Crystal; Case; Theory; Remark; ΔE_ads, reactive, from the gas phase (exothermic < 0) [eV]
acetylacetone (enol) adsorbed on hydroxylated monoclinic ZrO2(-111), with 2.3 terminal OH, 2.3 bridging OH and 2.3 H2O per nm²; coverage 0.75 per nm², reacted: split into C5H7O2 (on Zr) and H (on O), 1 O-H bond opened; RPBE-D3//r²SCAN+rVV10; "not checked against measurements; other products may be lower"; -1.08